Computed values

[r2SCAN] orthorhombic indium aluminum sulfide InAl4S7 (Pmn2_1): highest phonon frequency = 545 cm-1, highest longitudinal phonon frequency at gamma = 543 cm-1, mean phonon frequency = 262 cm-1, Debye temperature of the mean phonon frequency = 502 K, widest phonon gap = 31 cm-1, zero point energy = 48.7 meV/atom